formula & symmetry & system & method & remark & result \\
\hline
ScInAl2N4 & P1 & P1 order with 67% unlike pairs & MS2 & doubtful: it includes the strain energy of another functional's geometry & total energy with respect to the Pm-ordered phase -7.496 meV atom⁻¹ \\
PbSnCl$_4$ & - & sheet, uniaxially strained by +1% along a shortest lattice vector & GGA-PBEsol & - & strain energy per atom 0.052 meV atom⁻¹; uniaxial stress (tension positive) 0.159 N/m \\